Formula	Space group	Case	Method	Theoretical direct gap E$_{g}$,dir [eV]
NbVO$_{5}$(100) surface	Pmn2$_{1}$, orthorhombic	3.7 Å thick layer	PBE	2.405